First-principles data

Crystal  Symmetry  Functional  net spin moment [μ_B/atom]
Sc3Ni8Rh  R3m  r2SCAN meta-GGA  0.21
triclinic VRb2Te2S  P-1, No. 2  r2SCAN+rVV10  0.00